Sr2Pd4Sn3As in P-4m2, neutral Sn vacancy (V(Sn)) (4-fold site), 30-atom cell by r2SCAN meta-GGA => mean outward shift of the defect site's first shell of neighbours -0.110 Å, largest shift of a host atom 0.172 Å
Zr2PbO2 in I4/mmm, neutral antisite Zr on the Pb sublattice (Zr(Pb)), 25-atom cell by r2SCAN meta-GGA => mean outward shift of the defect site's first shell of neighbours -0.013 Å, largest shift of a host atom 0.215 Å
MgZrNb2O8 in C2, neutral antisite Mg on the Nb sublattice (Mg(Nb)) (site 1 of 2), 24-atom cell by r2SCAN meta-GGA => mean outward shift of the defect site's first shell of neighbours 0.053 Å, largest shift of a host atom 0.318 Å
SnGe15 in Amm2, neutral Ge vacancy (V(Ge)) (site 8 of 11), 32-atom cell by r2SCAN meta-GGA => mean outward shift of the defect site's first shell of neighbours -0.263 Å, largest shift of a host atom 0.305 Å